Computed values

a-InGaZnO$_{4}$ at a low density of 5.24 g/cm³, O atom (neighbours Ga at 1.89 Å (which has 3 O), Zn at 1.99 Å (4 O), In at 2.16 Å (6 O), In at 2.39 Å (5 O); 3.27 Å from the defect) at an O vacancy (charge +1; the missing O was bonded to 1 In, 1 Ga and 1 Zn; nearest metals Ga at 1.7 Å, In at 2.2 Å, Zn at 3.0 Å, Zn at 3.4 Å and Zn at 3.8 Å); LAK on r²SCAN geometries (remark: not checked against measurements; a learned potential made the glass; this form is never the stable one in HSE06); contact hyperfine parameter for O-17 -30.7 MHz; smallest-magnitude ¹⁷O A-tensor principal component -20.2 MHz; principal value of A(¹⁷O) with the second-largest magnitude -20.6 MHz; ¹⁷O hyperfine principal value (largest in magnitude) -51.3 MHz
zirconium-doped Pca2_1 HfO$_{2}$ (75% of cation sites) with the dopants filling neighbouring cation planes perpendicular to the polar c axis successively, no applied stress or strain, modeled with a Zr$_{24}$Hf$_{8}$O$_{64}$ cell; r²SCAN+rVV10; mean Bader charge on Zr atoms 2.69 e; mean Bader charge on Hf atoms 2.73 e; mean Bader charge on O atoms -1.35 e
gaseous ZrH2Cl2, name: dichlorodihydridozirconium; binary-encounter-Bethe (BEB) theory on Hartree-Fock orbitals with an ωB97M-V threshold (remark: not checked against measurements; Hartree-Fock's electronic state may differ from DFT's); electron-impact ionization rate constant (Maxwellian EEDF, T$_{e}$ = 2 eV) 1.7e-16 m³/s; electron-impact ionization rate constant (Maxwellian EEDF, T$_{e}$ = 3 eV) 1.8e-15 m³/s; electron-impact ionization rate constant (Maxwellian EEDF, T$_{e}$ = 5 eV) 1.4e-14 m³/s; electron-impact ionization rate constant (Maxwellian EEDF, T$_{e}$ = 10 eV) 7.7e-14 m³/s
hafnon (hafnium silicate), La on the Hf site, global-minimum configuration found for each charge state; r2SCAN (remark: not checked against measurements); lowest principal value of the force dipole tensor at defect charge q = -1, Fermi level at the top of the valence band (positive when it dilates the crystal) 26.5 eV; intermediate principal value of the elastic dipole tensor (positive = expansive) for charge state -1, Fermi level at the VBM 26.5 eV; largest eigenvalue of the defect force-dipole tensor at charge -1, with the Fermi level at the valence band edge (positive when the defect expands the lattice) 27.4 eV
reaction TiCpN* → TiN* + (Cp)* on N/Ti-terminated TiN(100); harmonic transition-state theory on r²SCAN+rVV10//rev-vdW-DF2 (remark: the same calculation in rev-vdW-DF2 missed its lab check on barriers); log10 of the forward rate constant in s⁻¹ at 200 °C -5.0; log10 of the forward rate constant in s⁻¹ at 300 °C -1.8; log10 of the forward rate constant in s⁻¹ at 400 °C 0.4; log10(k$_{rev}$/s⁻¹) at 300 °C, per site at unit coverages 12.2
HfF4(100), reaction HfI3* + F* + SiI4(g) → HfI4* + SiFI3(g) at a top Hf atom (originally bonded to 6 F), 1.52 nm² cell; r²SCAN+rVV10 (remark: not checked against measurements); ligand uptake energy (negative = exothermic) 0.69 eV
SiCl2CH3* -> SiClCH3* + Cl* on δ-Ni2Si(100) with Ni termination, in the b < a < c setting; RPBE//rev-vdW-DF2; energy barrier for the surface reaction from the adsorbed initial state 0.24 eV
elementary step TiI4* + AlCl3* → AlCl3I* + TiI3* on the Al-terminated (110) surface of γ-TiAl; harmonic transition-state theory on RPBE//rev-vdW-DF2 (remark: may include the slab's own magnetism; DFT didn't follow the whole path); log10(k$_{rev}$/s⁻¹) at 300 °C, per site at unit coverages 3.7
gaseous W(CO)2, name: dicarbonyltungsten; ωB97M-V without VV10//ωB97X-D3(BJ) (remark: not checked against measurements); static electronic polarizability (α$_{xx}$ + α$_{yy}$ + α$_{zz}$)/3 13.7 Å³
5-atom Mo cluster on hydroxylated monoclinic HfO2(-111), with 2.3 terminal OH and 2.3 bridging OH per nm²; r²SCAN+rVV10 (remark: this method missed its lab check; reactions weren't searched for, so a lower one may exist); energy of the surface-bond-breaking configuration relative to the lowest-energy intact configuration -1.46 eV
reaction Co(tmeda)Cl2* + Al(N(CH3)2)2* → Co(tmeda)Cl* + Al(N(CH3)2)2Cl* on Al/Co-terminated CoAl(110), tmeda: tetramethylethylenediamine; rev-vdW-DF2 (remark: this method missed its lab check; close to its periodic image, so may depend on the cell's size; only an estimate, as no saddle converged); barrier height from the separately adsorbed reactants 0.61 eV
the gas-phase dissociative ionization e⁻ + Se(NH2)(OiPr) → Se(OiPr)⁺ + NH2 + 2 e⁻; r²SCAN-D4//ωB97X-D3(BJ) (remark: not checked against measurements); minimum energy thermochemically required for the reaction at 0 K 10.66 eV
the first transition state in the aqueous cleavage of the Si-Cl bond of Si(OSiH3)2(OH)-Cl (a cluster model of SiO2 with leftover Cl) by water, 3 further explicit waters, in pure water, associative path; at this point: Si-O forms; B3LYP-D4/C-PCM; internuclear distance of the scissile Si–Cl bond to the leaving group 2.183 angstrom; absolute value of the imaginary frequency 118 cm^-1; silicon–oxygen separation along the forming bond 2.236 angstrom; angle between the forming bond and the leaving-group bond 177 degrees
CF$_{2}$* dissociation to CF* + F* at the (111) surface of iridium; harmonic transition-state theory on r²SCAN+rVV10//rev-vdW-DF2 (remark: the same calculation in rev-vdW-DF2 missed its lab check on barriers); log10 of the forward rate constant in s⁻¹ at 200 °C 9.5; log10 of the forward rate constant in s⁻¹ at 300 °C 10.1; log10 of the forward rate constant in s⁻¹ at 400 °C 10.5; log10(k$_{rev}$/s⁻¹) at 300 °C, per site at unit coverages 4.3
clean (111) facet of Cu, reaction CoCp2 → C10H9Co* + H* (by C-H scission; CoCp2 = bis(cyclopentadienyl)cobalt) at a full inhibitor layer of aniline (bound by aniline → C6H6N* + ½ H2; 5.4 per nm²), lateral cell area 1.48 nm², under 10 Pa of gas; transition-state theory on optB88-vdW//r²SCAN+rVV10 (remark: not checked against measurements; a structure isn't fully relaxed; a surface atom is drawn up, over an unknown barrier; from a constrained structure, not a true saddle; with estimated vibrations); common logarithm of the forward reaction rate coefficient (per second, from the adsorbed state) at 250 °C -14.2
α-quartz SiO2 (P3221), Pd on Si's site; r2SCAN (remark: the spin is unsure); no. of unpaired e⁻ (charge +2) 0.0; no. of unpaired e⁻ (charge 0) 2; no. of unpaired e⁻ (charge -1) 1; no. of unpaired e⁻ (charge -3) 1; no. of unpaired e⁻ (charge -4) 0.0; Pd site-projected magnetic moment inside the PAW augmentation sphere, defect charge 0 0.94 μ_B
extra Bi atom in amorphous fluorosilicate glass (SiOF) with 7% F, q = -1, average of the lowest-energy sites of the cells; r2SCAN (remark: this method missed its lab check; the glass is a bond-switching model); separation of the bismuth atom from its closest neighbor 2.54 angstrom
zincblende GaN with 8.33% Yb cation substitution, 0 GPa, Ga$_{44}$Yb$_{4}$N$_{48}$ quasirandom supercell, single configuration; r2SCAN (remark: not checked against measurements); a-axis lattice constant 4.553 angstrom
tetragonal CuAl$_{2}$ (copper dialuminide) (I4/mcm), freestanding (100) thin film (t = 2.9 nm), 29 atomic planes thick, aluminum outermost on each side, initially 1.09 Å from the aluminum plane beneath; r2SCAN (remark: not checked against measurements); excess energy with respect to bulk at 0 K with metallic aluminum as the reference for surplus atoms 0.079 eV/atom; 0 K surface excess energy per nominal area with a metallic Al reservoir for off-stoichiometric atoms 1.28 J/m2
Ir(CH$_{2}$CHCH)(CO)$_{3}$* → Ir(CO)$_{3}$* + CH$_{2}$CHCH* on Si-terminated IrSi(011) (lattice parameters b < a < c); harmonic transition-state theory on r²SCAN+rVV10//rev-vdW-DF2 (remark: the same calculation in rev-vdW-DF2 missed its lab check on barriers; a lower path, on which other bonds change too, may exist); log10 of the forward rate constant in s⁻¹ at 200 °C 5.9; log10 of the forward rate constant in s⁻¹ at 300 °C 6.9; log10 of the forward rate constant in s⁻¹ at 400 °C 7.6; log10(k$_{rev}$/s⁻¹) at 300 °C, per site at unit coverages -5.8
2H-MoS2 (P63/mmc), interstitial Mn; r²SCAN+rVV10 with HSE06 band edges (remark: not converged with the cell's size; a lower state may be missing; less sure for a partly filled d or f shell; a charge may not be stable); trap level E$_{t}$ − E$_{v}$ (0/2-) 1.42 eV; trap depth E$_{c}$ − E$_{t}$ (0/2-) 0.05 eV
aqueous cleavage of the Si-O bond of Si(OH)-O at a corner of the cube Si8O12, whose other corners bear H (a cluster model of SiO2) by H3PO4, 3 additional explicit water molecules, 1 M etchant, associative mechanism; LC-ωPBE-D3(BJ)/SMD//B3LYP-D4 (remark: this method missed its lab check; the change with temperature is unreliable); base-10 logarithm of the per-bond Eyring rate in s⁻¹ at 80 °C and an etchant concentration of 1 mol L⁻¹ -0.1; base-10 logarithm of the per-bond Eyring rate in s⁻¹ at 160 °C and an etchant concentration of 1 mol L⁻¹ 0.3
Si$_{3}$N$_{4}$/Al$_{0.25}$Ga$_{0.75}$N (polar faces), model's only N atom bonded to three Ga and one H in the Al0.25Ga0.75N in a stack; PBEsol on HSE06 geometries (remark: atoms' shifts narrowly missed their lab check; one small model of the interface); initial-state N 1s binding-energy shift (relative to the mean line inside the Al0.25Ga0.75N) 0.51 eV
hexagonal WAl$_{5}$ (P6$_{3}$22), randomly distributed substitutional Al on W sites, 6.2 defects per 100 lattice sites, i.e. 38% of the W sublattice; PBEsol; mass density 4.63 g cm⁻³; volume dilatation referred to a perfect lattice of as many sites (uncertain by no less than 0.5 percentage points) 2.8 %